Computed values

RPBE gives a 4-atom Ir cluster on TiN(111), with a full layer of NH in the places of the next N (unreacted with the surface) (remark: the same calculation in r2SCAN+rVV10 missed its lab check; a lower flat form between the capping groups may have been missed; rests on an intact structure that is metastable against reacting with the surface; an idealized termination) an energy of the heaped or upright form less the flat-lying form of -0.49 eV.

RPBE ΔSCF on r²SCAN+rVV10 geometries predicts that a Cl atom (bonded to Mo) of intact adsorbed MoOCl4 on bare NiAl(110) surface (surface coverage 1.08 nm⁻²) (remark: its lab check passed, but had no case like this; may be in another magnetic state; at best metastable, as a reacted form is lower; a charge-transfer final state, so the main line may lie higher) has a binding energy of the Cl 2p3/2 photoemission line (zero at the Fermi level, calibrated using one measured line) of 197.63 eV.

ωB97X-D3(BJ) predicts that gaseous Ta(OMe)3⁺ (doublet, cation of: trimethoxotantalum) has a net Hirshfeld charge on the Ta atom of 0.96 e, a net Hirshfeld charge per methoxo group of 0.01 e, a Ta Hirshfeld spin population of 0.99 and a Hirshfeld spin population on each methoxy ligand of 0.01.

rev-vdW-DF2 predicts that Pt in place of one Si atom 4.4 Å below the Si-terminated C54-TiSi2(111) surface (axes a < b < c) (remark: the clean surface is partly reconstructed) has a height of Pt relative to the top atomic plane of the clean surface of -4.09 angstrom, an off-center displacement of Pt of 0.35 angstrom, a shortest Pt–Si distance of 2.42 angstrom, a shortest Pt–Ti distance of 2.61 angstrom, a Bader effective charge of Pt of -1.47 e and a maximum atomic displacement d$_{max}$ in the host of 0.26 angstrom.

r²SCAN+rVV10//rev-vdW-DF2 gives hydrogen adatom layer on the Ti$_{5}$Si$_{3}$(0001) surface exposing both silicon and titanium (simulation cell of 1.44 nm² in the surface plane) (remark: not checked against measurements; run without spin, with rev-vdW-DF2's change with spin added; the program warned about an electronic state) an average formation energy per adsorbate at a coverage of 0.7 nm⁻², relative to gas-phase H$_{2}$ of -1.46 eV and an average formation energy per adsorbate at a coverage of 20.8 nm⁻², relative to gas-phase H$_{2}$ of -0.34 eV.

optB88-vdW on rev-vdW-DF2 geometries predicts that an ordered monolayer of the thiol C6H5F9S (R-SH → RS* + H*, R = 1H,1H,2H,2H-perfluorohexyl, H* on a surface anion) on bare monoclinic WO3(001) (3.69 molecules per nm², 2 per cell) (remark: this kind of calculation missed its lab check; such changes were mostly too negative; protons moved, so the layer isn't quite the equation's product) has a coating-induced vacuum level shift without band bending of -0.57 eV.

DD-PBE0 on HSE06 geometries gives a Fe$_{Si}$ center in Si$_{2}$N$_{2}$O (disilicon dinitride oxide) (space group Cmc2$_{1}$) (charge -1, spin 5/2, about C1 symmetry, nucleus: N with 2 Si at 1.67 to 1.68 Å and 1 Fe at 1.91 Å, 1.91 Å from the atom with the most spin) an isotropic hyperfine parameter A$_{iso}$ of ¹⁴N of 5.66 MHz, a ¹⁴N dipolar HFCC A$_{dip}$ (A∥ = A$_{iso}$ + 2A_dip) of 0.85 MHz, a quadrupolar coupling constant C$_{Q}$ for nitrogen-14 of -1.36 MHz and a Voronoi spin population of the atom of 0.156 electrons.

TASK on r²SCAN geometries gives SiGe (F-43m) at a substitutional Sn doping level of 2.2×10²⁰ cm⁻³ (Si-site dopant fraction x = 0.926%) (ordered alloy, periodic dopants in charge state q = 0, undoped lattice parameters from r2SCAN, w/o SOC) (remark: the same calculation in HSE06 missed its lab check) a computed doped-minus-undoped band gap difference using the host-like band edges of -0.009 eV.

DFT (PBEsol) predicts that rock-salt LaTe (space group Fm-3m) (r2SCAN structure) (remark: without dispersion, so weakly bound layers or chains may lie too far apart) has a ρ₀λ figure of merit in the constant-mean-free-path approximation of 14.1 ×10⁻¹⁶ Ω m².

rev-vdW-DF2 on r²SCAN+rVV10 geometries gives one Ir adatom on free-standing monolayer h-BN with a four-atom hole (one N and its three neighbours) whose 6 rim atoms each carry one H (remark: the same calculation in r2SCAN+rVV10 missed its lab check; a lower state that displaces an atom of the sheet isn't counted) an E$_{ads}$ at the most favorable site, referenced to the isolated atom, positive for binding of 1.52 eV and an energy relative to an adatom on the pristine sheet at its deepest site of -0.53 eV.

ωB97M-V//PBE0-D3(BJ) predicts that gaseous W(vtms)(CO)5 (vtms: vinyltrimethylsilane) has a ground-spin-state multiplicity of 1.

rev-vdW-DF2//r²SCAN+rVV10 predicts that a full inhibitor layer of butyl(dimethylamino)dimethylsilane (bound by SiMe2(nBu)(NMe2) + H* → SiC6H15* + C2H7N) on amorphous Al$_{2}$O$_{3}$ film surface with an areal OH density of 7.2/nm² (supercell area 1.11 nm², surface density 2.7 molecules per nm²) (remark: r2SCAN+rVV10 missed its lab check on layers' densities and losses; one patch of a glass that a learned potential made; the slab has a lower form) has an average reaction energy per molecule of -1.08 eV and an adsorption reaction energy of the weakest-bound molecule in the layer (negative = exothermic) of -1.05 eV.

transition-state theory on PBEsol predicts that a single Ru adatom at a B step (with a triangular microfacet), with Ge in every third site of its edge, of Ru(0001) (remark: the same calculation in r2SCAN+rVV10 missed its lab check on barriers; the adatom is metastable, as it's lower once it enters or rearranges the surface; functionals disagree on its spin; the added element's arrangement is assumed) has a single-path rate of terrace migration by hopping at 25 °C of 0.0035 s⁻¹, a single-path rate of terrace migration by hopping at 100 °C of 3.6 s⁻¹, a single-path rate of terrace migration by hopping at 250 °C of 9900 s⁻¹ and a single-path rate of terrace migration by hopping at 400 °C of 800000 s⁻¹.

LAK on r²SCAN geometries gives a Ga atom (bonded to 4 O; 3.75 Å from the defect) at an O vacancy (charge +2; the missing O was bonded to 2 In and 1 Ga; nearest metals In at 2.3 Å, Ga at 2.9 Å, In at 3.0 Å, Ga at 3.7 Å and Ga at 3.8 Å) in amorphous InGaZnO$_{4}$ (a-InGaZnO$_{4}$) (remark: such values missed their lab check; a learned potential made the glass) a nuclear quadrupole coupling constant C_Q of ⁷¹Ga of -15.0 MHz.

DFT (r2SCAN) gives a water molecule taken up intact or as two OH groups by an amorphous oxide of indium, gallium and zinc in the atomic ratio 4:2:3 (at a site beside a void where it rests at charge 0 as two hydroxyls, with O bonded to Zn at 2.02 Å, In at 2.18 Å, In at 2.43 Å, and O bonded to Zn at 2.01 Å, Zn at 2.07 Å, In at 2.42 Å, Fermi level at the conduction band minimum, against water vapour) (remark: a learned potential made the glass; not checked against measurements, and a related check on crystals missed; without dispersion; one site in one model) an E$_{f}$ (q = 0) of -0.88 eV.

r²SCAN+rVV10 gives Pt single atom + V_Se(top) in free-standing GaSe monolayer (deposited from above, final relaxed position) a Q$_{B}$(Pt) of -0.71 e, a local magnetic moment on the Pt atom from Hirshfeld partitioning of 0.00 μ_B, a total magnetisation of 0 μ_B and a closest Pt–Ga distance of 2.40 angstrom.

RPBE//PBE0-D3(BJ) gives the gas-phase reaction Al(N(CH3)2)2(EtCp) → AlH(N(CH3)2)(EtCp) + CH3NCH2 (remark: not checked against measurements) a ΔH$_{rxn}$ at 298 K of 82.2 kJ/mol.

r²SCAN ΔSCF on r²SCAN+rVV10 geometries gives a C atom (in C4H10AlO; bonded to 3 H and C; one of 2 alike) of reacted AlMe2(OiPr) (split into C4H10AlO (on Al and Ru) and CH3 (on Ru)) on bare RuAl(110) surface (surface coverage 1.00 nm⁻²) (remark: its lab check passed, but had no case like this; other products may be lower) a binding energy of the C 1s photoemission line (zero at the Fermi level, calibrated using one measured line) of 284.69 eV.

HSE06 (partly with r²SCAN force constants) + T-matrix and Boltzmann transport gives a Mg$_{Zn}$ center in ZnO (zinc(II) oxide) (neutral, defect concentration 1 × 10²⁰ cm⁻³) (remark: the same calculation in r2SCAN missed its lab check) a mean inverse phonon lifetime at 1.5 THz from defect-induced force-constant changes alone of 0.042 ns⁻¹, a mean inverse phonon lifetime at 2 THz from defect-induced force-constant changes alone of 0.14 ns⁻¹, a mean inverse phonon lifetime at 3 THz from defect-induced force-constant changes alone of 2.2 ns⁻¹ and a mean inverse phonon lifetime at 4 THz from defect-induced force-constant changes alone of 5.5 ns⁻¹.

r²SCAN on HSE06 geometries predicts that a C$_{O}$ center in monoclinic zirconium oxide (space group P2$_{1}$/c) (charge -1, spin 1/2, on the O site with 4 Zr at a mean 2.21 Å, about C1 symmetry, nucleus: Zr with 6 O at 2.07 to 2.32 Å and 1 C at 2.19 Å, 2.19 Å from the atom with the most spin) (remark: this charge is never the stable one; the isotropic part is numerically unsure by about 3 MHz; the isotropic part lacks core polarization; in a test radical the isotropic part was over 25% off the all-electron value) has an isotropic component of the ⁹¹Zr hyperfine tensor of -31.6 MHz.

optB88-vdW//rev-vdW-DF2 gives CHC* on Ni/Si-terminated NiSi(111) (simulation cell of 1.16 nm² in the surface plane) (remark: not checked against measurements; the surface itself rearranges) an E$_{form}$ per adsorbate (mean, 10.4 nm⁻², reference states CH$_{4}$(g), H$_{2}$(g)) of 3.71 eV.

harmonic transition-state theory on rev-vdW-DF2 gives the surface dissociation step SiH$_{3}$CH$_{3}$* + * → SiH$_{2}$CH$_{3}$* + H* on Co/Si-terminated CoSi(100) (remark: this method missed its lab check on barriers; it probably has a faster way to split) a lg(k$_{fwd}$/s⁻¹) at 200 °C of 11.6, a lg(k$_{fwd}$/s⁻¹) at 300 °C of 11.9, a lg(k$_{fwd}$/s⁻¹) at 400 °C of 12.1, a log10 of the reverse rate coefficient in s⁻¹ per surface site at 300 °C, for unit coverages of the reacting species of 9.3 and a log₁₀ of the surface reaction probability per collision from the gas phase at 300 °C of 0.0.

a collision-limit estimate on r²SCAN-D4//PBE0-D3(BJ) gives the gas-phase reaction SeH(NiPr2) → SeH + NiPr2 (remark: not checked against measurements) a log₁₀ of the upper-bound high-pressure-limit rate coefficient in s⁻¹ at 200 °C of -0.3, a log₁₀ of the upper-bound high-pressure-limit rate coefficient in s⁻¹ at 300 °C of 2.9 and a log₁₀ of the upper-bound high-pressure-limit rate coefficient in s⁻¹ at 400 °C of 5.2.

hybrid DFT (HSE06) gives interstitial H in amorphous In-Ga oxide (In:Ga = 1:1) (180-atom sample no. 8, Fermi level at the conduction band minimum, against ½H2) (remark: a learned potential made the glass; the activation energy is too high, to judge by measurements) an E$_{form}$,min + E$_{mig}$ (long-range), charge +1 of 0.50 eV.

DFT (PBEsol) gives He on an interstitial site at the 90° (edge) 1/2⟨111⟩ dislocation in Mo (molybdenum) (space group Im-3m) (1/2⟨111⟩(110) slip system, dislocation line along ⟨112⟩, one defect every 7.7 Å along the dislocation) a bulk value of the shortest He bond length of 1.89 angstrom and a Löwdin charge of He in the bulk of 0.23 e.

scalar-relativistic r²SCAN gives a neutral Cd atom interacting with a neutral Ta atom in vacuum (spin treatment: unrestricted, state: lowest found) an expectation value of S² at a separation of 1.5 Å of 8.76, an expectation value of S² at a separation of 1.6 Å of 8.76, an expectation value of S² at a separation of 1.8 Å of 8.76, an expectation value of S² at a separation of 2 Å of 8.76, an expectation value of S² at a separation of 2.2 Å of 8.76 and an expectation value of S² at a separation of 2.4 Å of 8.76.

DFT (PBEsol) predicts that Ru_2/4H-SiC(0001) with each topmost Si atom capped by one H (lowest-energy configuration found, surface reaction allowed) (remark: the same calculation in r2SCAN+rVV10 missed its lab check; it reacts with the surface, and a lower structure may well be missing) has a per-atom dissociation energy of the supported cluster into isolated adatoms of 1.41 eV, an energy per metal atom referenced to the bulk phase of the metal of 2.17 eV and an average binding energy per atom of the supported cluster, free-atom reference (positive = bound) of 5.60 eV.

r²SCAN ΔSCF on HSE06 geometries gives an O atom (bonded to 2 Si at 1.62 to 1.66 Å with an angle of 156°; 2.5 Å from the defect's centre; 0.3 Å into the amorphous SiO2 from the interface) at an O vacancy (charge 0; 0.5 Å into the amorphous SiO2 from the interface) in a stack of SiO$_{2}$/Si(001) stack (remark: atoms' shifts narrowly missed their lab check; one small model of the interface) an O 1s XPS peak shift toward higher binding energy from the average position inside the amorphous SiO$_{2}$ before the defect is introduced of -1.25 eV.

transition-state theory with Eckart tunneling on r²SCAN-D4//ωB97X-D3(BJ) predicts that the MoI$_{3}$ + SiH$_{3}$I abstraction channel of the gas-phase MoI$_{4}$ + SiH$_{3}$ reaction (remark: not checked against measurements; in ωB97M-V at 300 °C it's limited by collisions, so only an upper bound; overstated, as the saddle lies below the reactants) has a log10 of the high-pressure-limit rate constant (cm³ molecule⁻¹ s⁻¹) at 100 °C of -9.5, a log10 of the high-pressure-limit rate constant (cm³ molecule⁻¹ s⁻¹) at 200 °C of -9.9, a log10 of the high-pressure-limit rate constant (cm³ molecule⁻¹ s⁻¹) at 300 °C of -10.4 and a log10 of the high-pressure-limit rate constant (cm³ molecule⁻¹ s⁻¹) at 400 °C of -10.8.

harmonic transition-state theory on rev-vdW-DF2 predicts that the reaction SiCl3CH3* → CH3* + SiCl3* on Si-terminated HfSi(210) (axes b < c < a) (remark: this method missed its lab check on barriers; only an estimate, as no saddle converged) has a lg(k$_{fwd}$/s⁻¹) at 200 °C of 3.1, a lg(k$_{fwd}$/s⁻¹) at 300 °C of 4.5, a lg(k$_{fwd}$/s⁻¹) at 400 °C of 5.6, a log10 of the reverse rate coefficient in s⁻¹ per surface site at 300 °C, for unit coverages of the reacting species of -1.2 and a log₁₀ of the surface reaction probability per collision from the gas phase at 300 °C of -5.9.

DFT (r2SCAN) predicts that an O atom (bonded to 2 In and 1 Ga; 3.54 Å from the defect) at interstitial H (charge -1; as a hydroxyl; nearest metals Ga at 2.5 Å, Ga at 2.7 Å, In at 2.8 Å, In at 3.0 Å and Ga at 3.2 Å) in amorphous 2:3:1 indium-gallium-zinc oxide (remark: not checked against measurements; a learned potential made the glass; it may ionize in a larger cell; metals trap two of the electrons, and in HSE06 such forms are almost never as stable as charge +1; without the cell's charged background, about 0.2 eV higher per unit of positive charge; with the core hole its sign may differ) has an initial-state O 1s core-level binding energy shift relative to the O average in the defect-free film of -0.58 eV and a change in the atom's initial-state O 1s binding energy on introducing the defect of -0.31 eV.

DD-PBE0 on HSE06 geometries predicts that Pt on Si's site next to interstitial C in diamond cubic Si (space group Fd-3m) (charge -1, spin 1/2, about Cs symmetry, nucleus: Pt with 5 Si at 2.35 to 2.51 Å, part of the defect, 3.47 Å from the atom with the most spin) has a Voronoi spin population of the atom of 0.004 electrons.